First-principles data

[DFT-r2SCAN] YScO₂H₂ in P4̄m2, #115: density = 4.230 g/cm³, mean distance to the nearest neighbour = 2.187 Å, lattice constant a = 3.594 Å, lattice constant c = 10.21 Å, mean distance from the Sc site to its 8 nearest neighbours = 2.164 Å
[DFT-PBEsol] MgGaBi in F4̄3m, #216 (remark: doubtful: the gap is so narrow that the bands may be inverted): hole mass (harmonic mean over directions) = 0.077 m_e
[SevenNet-0 (machine-learned potential)] PtCu₂In in I4̄m2, #119: elastic constant C44 = 35.08 GPa, Poisson's ratio (Hill average) = 0.410
[r2SCAN0] Co₂GeS₄ in I4̄2m, #121 (remark: doubtful: it relaxed to a cell whose proportions differ from the given one's by over 8%): largest spin moment on one atom = 2.625 μB
[DFT-HSE06] CoCuSn₂ in P3̄m1, #164: theoretical band gap = 0.00 eV
[HISS] SrZn₂Ga in R3̄m, #166: density of states within about 0.2 eV of the Fermi level = 0.417 states/eV per atom, mean Fermi velocity = 7.222 10⁵ m/s, shear modulus (Hill average) = 23.09 GPa, Young's modulus (Hill average) = 58.71 GPa, Poisson's ratio (Hill average) = 0.272, longitudinal speed of sound in a polycrystal = 3.796 km/s
[DFT-HSE06] Y₆Cu₂AlIn₃ in I4mm, #107: volume = 24.3 Å³/atom
[HSEsol] Nb6WZn in I4/mmm: density of states within about 0.2 eV of the Fermi level = 0.856 states/eV per atom
[DFT-HSE06] CuInSiTe₃Se in P1, #1: theoretical band gap = 1.77 eV
[DFT-HSE06] NaLa2FeO6 in R-3: lowest optical phonon at the zone centre (negative if imaginary) = 84.96 cm⁻¹
[SCAN] InB3N4 in P-43m, +2% biaxial strain in the (111) plane, other dimensions held: theoretical band gap = 3.69 eV
[r2SCAN+rVV10] IrPt2Al2 in P-3m1, at 20 GPa: volume = 13.9 Å³/atom
[GAM] SnPb₄SeTe₄ in C2/m, #12: volume = 36.9 Å³/atom
[DFT-PBEsol] Au₃VS₃Se in R3m, #160: elastic constant C13 = 31.57 GPa, elastic constant C33 = 57.85 GPa, elastic constant C44 = 22.32 GPa, Poisson's ratio (Hill average) = 0.307, longitudinal speed of sound in a polycrystal = 3.093 km/s, transverse speed of sound in a polycrystal = 1.631 km/s
[DFT-r2SCAN] Cu₂ZnSnSe₃Te in Cm, #8, (001)-plane biaxial strain: -2.4%: lowest optical phonon at the zone centre (negative if imaginary) = 55.38 cm⁻¹
[r2SCAN-L] Zr₄In in I4/m, #87: volume = 22.9 Å³/atom